Simulation summary

According to HSE06 on r²SCAN geometries, an O atom (bonded to 1 In and 2 Ga at 1.81 to 2.10 Å) in amorphous InGaZnO4 quenched at 3 K/ps (defect-free quenched configuration #3) (remark: such values missed their lab check; a learned potential made the glass) has a C_Q(¹⁷O) of 3.87 MHz.